DFT results

At the TASK level, a C vacancy near the interface of SiO2 on 4H-SiC(11-20) (0.8 Å into the 4H-SiC from interface 2, at a site bonded to 1 O + 3 Si) (remark: one site in one model; a metastable level in HSE06; the defect moves or rebonds away from this site; includes a wider rearrangement of the stack; the same calculation in HSE06 missed its lab check) shows a +1/0 CTL referenced to the 4H-SiC VBM of 1.82 eV.